{"formula": "thermal Rh ALD recipe on Rh(111) with a Rh(C5H5)(COD) dose, then a dose of O2, then one of NH3", "case": "doses: 10 Pa for 2 s then 100 Pa for 10 s then 100 Pa for 10 s, with 5 s purges, cod: 1,5-cyclooctadiene", "xc": "a mean-field microkinetic model on optB88-vdW//rev-vdW-DF2 (worse than guessing on published processes)", "remark": "this model missed its lab check; the model has no sink for the precursor's carbon, so any that stays limits growth; no growth of Rh, with solid C favoured; that may be false, as this functional puts deposition too far uphill", "net Rh growth per cycle (100 °C) [atoms/nm²]": 0.00, "net Rh growth per cycle (200 °C) [atoms/nm²]": 0.00}